cubic FeGeRuTi (F-43m)
functional: MACE-MPA-0 (machine-learned potential)
formation energy per atom: -0.53 eV atom⁻¹

monoclinic AlCu3In2Rh6 (C2/m)
functional: PET-OMat-S (machine-learned potential)
formation energy per atom: -0.25 eV atom⁻¹

cubic CuRuSc2 (Fm-3m)
functional: RPA@r²SCAN
formation energy per atom: -0.45 eV atom⁻¹

InGaV2O8 (P-1)
functional: DFT (PBEsol)
formation energy per atom: -2.10 eV atom⁻¹

monoclinic CdPb4Se3Te2 (Cm)
functional: DFT (r2SCAN)
formation energy per atom: -0.57 eV atom⁻¹

rhombohedral In2Se4Zn (R3m)
functional: LAK
remark: doubtful: it includes the strain energy of another functional's geometry
formation energy per atom: -0.70 eV atom⁻¹

K2AgAsSeS3 (Cm)
functional: DFT (PBEsol)
formation energy per atom: -0.52 eV atom⁻¹

tetragonal Mn3Ti2W (P4/mmm)
functional: MACE-MPA-0 (machine-learned potential)
formation energy per atom: -0.27 eV atom⁻¹

NbS6Sn2, free-standing 2D crystal
functional: DFT (PBEsol)
formation energy per atom: -0.59 eV atom⁻¹

trigonal F6MgMo (P-31c)
functional: mBEEF
remark: doubtful: it includes the strain energy of another functional's geometry
formation energy per atom: -3.09 eV atom⁻¹

rhombohedral In5N2P2Sb (R3m)
functional: hybrid DFT (HSE06)
remark: doubtful: it includes the strain energy of another functional's geometry
formation energy per atom: 0.10 eV atom⁻¹

tetragonal Ag2CuTa (P4/mmm)
functional: LAK
remark: doubtful: it includes the strain energy of another functional's geometry
formation energy per atom: 0.39 eV atom⁻¹

rhombohedral Ag2CaLi2P2 (R-3m)
functional: DFT (r2SCAN)
formation energy per atom: -0.70 eV atom⁻¹

monoclinic CoMnSi (Cm)
functional: DFT (PBEsol)
remark: not the ground state; doubtful
formation energy per atom: -0.47 eV atom⁻¹

monoclinic CuO8P2Sr2 (C2/m)
functional: DFT (r2SCAN)
formation energy per atom: -2.73 eV atom⁻¹

Sn5S2SeTe2 (I4mm)
functional: DFT (PBEsol)
formation energy per atom: -0.33 eV atom⁻¹